DFT results

formula, space group, case, theory, remark, mean outward shift of the defect site's first shell of neighbours [Å], largest shift of a host atom [Å]
triclinic Cd₃S₅SeZn₃, #1, "neutral Zn monovacancy (site 1 of 3), calculated in a cell of 24 atoms", r²SCAN, -, 0.062, 0.366
Cd2Zn6S5Se3, P3m1, "neutral S vacancy (site 3 of 5), 48-atom cell", HSE06, -, -0.210, 0.701
tetragonal CuLaOTe, #129, "neutral O monovacancy, calculated in a cell of 32 atoms", r²SCAN, -, 0.073, 0.074
monoclinic ordered Hf₁.₅Zr₀.₅N, #12, "neutral N monovacancy (next to 5 Hf and 1 Zr), calculated in a cell of 36 atoms", r²SCAN, -, 0.054, 0.059
cubic CuNi₄Zr, #216, "neutral Ni-on-Cu antisite defect, calculated in a cell of 24 atoms", r²SCAN, -, -0.008, 0.032
tetragonal CdPPd₅, #123, "neutral Cd monovacancy, calculated in a cell of 28 atoms", r²SCAN, -, -0.036, 0.094
La4Ag2O, I4/mmm, "neutral La-on-Ag antisite, 35-atom cell", r²SCAN, -, 0.069, 0.378
tetragonal AuGa₂Se₄, #111, "neutral Au monovacancy, calculated in a cell of 28 atoms", r²SCAN, -, -0.467, 0.908
hexagonal AlTi₂, #189, "neutral Ti-on-Al antisite defect, calculated in a cell of 36 atoms", r²SCAN, -, 0.017, 0.033
rhombohedral AgBiTe₂, #166, "neutral Ag monovacancy, calculated in a cell of 28 atoms", r²SCAN, -, 0.074, 0.095
tetragonal Bi₈Cu₃La₄, #115, "neutral Cu monovacancy (site 1 of 3), calculated in a cell of 30 atoms", r²SCAN, -, -0.061, 0.081
Co2NiCu5, Pmm2, "neutral Cu-on-Co antisite (site 2 of 2), 32-atom cell", r²SCAN, -, 0.012, 0.040
CrMn2C, Cmcm, "neutral Mn vacancy, 24-atom cell", r²SCAN, -, -0.065, 0.121
monoclinic O₄PdPtRb₂, #6, "neutral Pt monovacancy, calculated in a cell of 32 atoms", r²SCAN, -, 0.358, 0.389
orthorhombic ordered Sn₀.₃₇₅Si₀.₁₂₅Ge₀.₅, #38, "neutral Sn monovacancy (next to 2 Ge, 1 Si and 1 Sn), calculated in a cell of 32 atoms", r²SCAN, doubtful: a label or description may not fit the structure that was computed, -0.631, 2.233
rhombohedral CoFe₆Ge, #166, "neutral Ge-on-Co antisite defect, calculated in a cell of 32 atoms", r²SCAN, -, 0.054, 0.059